the reaction cyclo[CCCHCHCHCH]* → CCHCHCHCHC* on Si-terminated C54-TiSi2(111) by optB88-vdW//rev-vdW-DF2 (remark: the same calculation in rev-vdW-DF2 missed its lab check; the surface itself rearranges; a much lower path may exist) => Ea from the adsorbed reactant 2.16 eV
CH₃C(CH)NCCHN* dissociation into CH₃C(CH)NC* and HCN* on the Co/Si-terminated CoSi(100) surface by rev-vdW-DF2 (remark: this method missed its lab check) => Ea from the adsorbed reactant 1.15 eV
bond scission of adsorbed CH₃COH that gives CH₃CO* and H* on rhodium (111) by r2SCAN+rVV10//rev-vdW-DF2 (remark: the same calculation in rev-vdW-DF2 missed its lab check; the slab's lower magnetic state isn't used) => Ea from the adsorbed reactant 0.50 eV
dissociation step *CC(CF₃)O → *CF₃CO + *C on the (0001) facet of Ru by RPBE//rev-vdW-DF2 => Ea from the adsorbed reactant 0.57 eV
reaction Sc(CH3NC(CH3)NCH2)* → Sc* + CH3NC(CH3)NCH2* on Sc/Si-terminated ScSi(010) (axes c < a < b) by rev-vdW-DF2 (remark: this method missed its lab check; the program warned about an electronic state) => Ea from the adsorbed reactant 1.63 eV
bond scission of adsorbed (CH₃)₂NNH₂ that gives CH₃N(CH₂)NH₂* and H* on iridium (111) by r2SCAN+rVV10//rev-vdW-DF2 (remark: the same calculation in rev-vdW-DF2 missed its lab check) => Ea from the adsorbed reactant 0.77 eV, ETS − E(gas-phase reactant) -1.43 eV
H dissociation step AlH(N(CH₃)₃)(ad) → Al(N(CH₃)₃)(ad) + H(ad) on the Al/Rh-terminated RhAl(110) slab by optB88-vdW//rev-vdW-DF2 (remark: the same calculation in rev-vdW-DF2 missed its lab check) => Ea from the adsorbed reactant 0.05 eV
the reaction Al(C2H5)I* → Al(C2H5)* + I* on Al/Sc-terminated Al3Sc(111) by rev-vdW-DF2 (remark: this method missed its lab check) => Ea from the adsorbed reactant 0.03 eV
surface reaction HfHCl_ads → HfH_ads + Cl_ads on HfN(100), Hf/N termination by rev-vdW-DF2 (remark: this method missed its lab check; the program warned about an electronic state) => Ea from the adsorbed reactant 1.12 eV
bond scission of adsorbed CCHCHCHCC that gives CCCHCHCC* and H* on molybdenum (321) by optB88-vdW//rev-vdW-DF2 (remark: the same calculation in rev-vdW-DF2 missed its lab check) => Ea from the adsorbed reactant 1.00 eV
dissociation of adsorbed SiI₂OH into adsorbed SiI₂ and OH on the Si-terminated Mo₃Si(110) surface by rev-vdW-DF2 (remark: this method missed its lab check) => Ea from the adsorbed reactant 1.02 eV
the reaction Si(CH3)(OC(CF3)(CHC(CF3)(O)))* → SiOC(CF3)(CHC(CF3)(O))* + CH3* on Cu(111) by r2SCAN+rVV10//rev-vdW-DF2 (remark: the same calculation in rev-vdW-DF2 missed its lab check) => Ea from the adsorbed reactant 1.73 eV
the reaction TiBr4* → TiBr3* + Br* on Al-terminated γ-TiAl(110) by RPBE//rev-vdW-DF2 => Ea from the adsorbed reactant 0.29 eV, ETS − E(gas-phase reactant) -0.89 eV
Ta(NH₃)F₄(ads) → Ta(NH₃)F₃(ads) + F(ads) on ε-TaN(101̄1) (N termination) by r2SCAN+rVV10//rev-vdW-DF2 (remark: the same calculation in rev-vdW-DF2 missed its lab check; the barrier may be too low, as DFT didn't follow the whole path) => Ea from the adsorbed reactant 0.30 eV
scission of SiI₂* into SiI* and I* on the (011) face of IrSi terminated by Si (axes b < a < c) by r2SCAN+rVV10//rev-vdW-DF2 (remark: the same calculation in rev-vdW-DF2 missed its lab check) => Ea from the adsorbed reactant 0.28 eV, ETS − E(gas-phase reactant) -3.57 eV
dissociation of adsorbed WOCl₂ into WOCl* and Cl* on Si-terminated t-WSi₂(112) (tetragonal) by rev-vdW-DF2 (remark: this method missed its lab check) => Ea from the adsorbed reactant 0.10 eV
dissociation of adsorbed CH₂CH into CH₂C* and H* on Al-terminated RuAl(100) by optB88-vdW//rev-vdW-DF2 (remark: the same calculation in rev-vdW-DF2 missed its lab check) => Ea from the adsorbed reactant 1.07 eV
H atom transfer from adsorbed AlHI to the Al-terminated θ-CuAl₂(001) surface, leaving AlI* by RPBE//rev-vdW-DF2 => Ea from the adsorbed reactant 0.44 eV
the reaction Ti(NH3)Br4* → Ti(NH2)Br4* + H* on N/Ti-terminated TiN(100) by r2SCAN+rVV10//rev-vdW-DF2 (remark: the same calculation in rev-vdW-DF2 missed its lab check; a much lower path may exist) => Ea from the adsorbed reactant 1.79 eV
the reaction cyclo[C(CH2CH3)(SiCl)CHCHCHCH]* → (EtCp)* + SiCl* on Ni-terminated δ-Ni2Si(100) (axes b < a < c) by r2SCAN+rVV10//rev-vdW-DF2 (remark: the same calculation in rev-vdW-DF2 missed its lab check; a lower path, on which other bonds change too, may exist) => Ea from the adsorbed reactant 0.94 eV
reaction MoH(NH2)Cp2* → Mo(NH2)Cp2* + H* on Mo/N-terminated β-Mo2N(001) by r2SCAN+rVV10//rev-vdW-DF2 (remark: the same calculation in rev-vdW-DF2 missed its lab check) => Ea from the adsorbed reactant 0.45 eV
reaction SiH2Br* → SiH2* + Br* on Si-terminated ZrSi2(021) (axes c < a < b) by r2SCAN+rVV10//rev-vdW-DF2 (remark: the same calculation in rev-vdW-DF2 missed its lab check) => Ea from the adsorbed reactant 0.46 eV
SiH₂Cl₂(ad) → SiH₂Cl(ad) + Cl(ad) on Ni/Si-terminated NiSi(111) precovered with 2.6 × 10¹⁴ Si atoms/cm², 1.16 nm² cell by rev-vdW-DF2 (remark: this method missed its lab check on clean surfaces' barriers) => Ea from the adsorbed reactant 0.92 eV, activation energy of the reverse reaction from the separately adsorbed products 1.63 eV, ETS − E(gas-phase reactant) 0.53 eV
surface reaction CH₃CH₂CH₃_ads → CH₃CH₂CH₂_ads + H_ads on NiAl(110), Al/Ni termination by r2SCAN+rVV10//rev-vdW-DF2 (remark: the same calculation in rev-vdW-DF2 missed its lab check) => Ea from the adsorbed reactant 1.29 eV, ETS − E(gas-phase reactant) 0.99 eV
bond scission of adsorbed CH₃CH₂C that gives CH₃CHC* and H* on cobalt (0001) by r2SCAN+rVV10//rev-vdW-DF2 (remark: the same calculation in rev-vdW-DF2 missed its lab check) => Ea from the adsorbed reactant 0.57 eV
CH₃C(C)OH* ⟶ CH₃C(C)O* + H* dissociation on the mixed Ru/Si-terminated (110) facet of RuSi (CsCl type) by rev-vdW-DF2 (remark: this method missed its lab check) => Ea from the adsorbed reactant 0.58 eV
surface reaction CH₃CH_ads → CH₃C_ads + H_ads on CoSi₂(110), Co/Si termination by rev-vdW-DF2 (remark: this method missed its lab check; a much lower path may exist) => Ea from the adsorbed reactant 1.30 eV
dissociation of adsorbed CHCHCHCHCH into CHCHCHCCH* and H* on Si-terminated NbSi₂(101̄2) by rev-vdW-DF2 (remark: this method missed its lab check) => Ea from the adsorbed reactant 0.75 eV
the reaction SiN(CH3)2* → N(CH3)2* + Si* on Si-terminated HfSi(210) (axes b < c < a) by rev-vdW-DF2 (remark: this method missed its lab check) => Ea from the adsorbed reactant 0.82 eV
the reaction AlH3(N(CH3)3)* → AlH3* + N(CH3)3* on W(110) by r2SCAN+rVV10//rev-vdW-DF2 (remark: the same calculation in rev-vdW-DF2 missed its lab check; the barrier may be too low, as DFT didn't follow the whole path; it probably has a faster way to split) => Ea from the adsorbed reactant 1.56 eV, ETS − E(gas-phase reactant) -2.85 eV
bond scission of adsorbed CHCHCHC that gives CCHCHC* and H* on nickel (111) by r2SCAN+rVV10//rev-vdW-DF2 (remark: the same calculation in rev-vdW-DF2 missed its lab check) => Ea from the adsorbed reactant 0.53 eV
Al(CH₂CHCH₂)I₂* dissociation into AlI₂* and CH₂CHCH₂* on the Al/Ir-terminated IrAl(110) surface by optB88-vdW//rev-vdW-DF2 (remark: the same calculation in rev-vdW-DF2 missed its lab check) => Ea from the adsorbed reactant 0.88 eV, ETS − E(gas-phase reactant) -2.68 eV